AlCdSbTe [Pmn2₁], temperature: 300
functional: Boltzmann equation in r²SCAN
directionally averaged lattice thermal conductivity κ_L at 300 K from the r2SCAN phonon BTE: 5.59 W/m·K
lattice thermal conductivity along the least conductive direction at 300 K (BTE, r2SCAN): 4.40 W/m·K
κ_L,max/κ_L,min at 300 K (r2SCAN, BTE): 1.58
r2SCAN average phonon linewidth-to-frequency ratio at 300 K: 1.1 %
off-diagonal share of κ_lat at 300 K with the r2SCAN meta-GGA: 0.76 %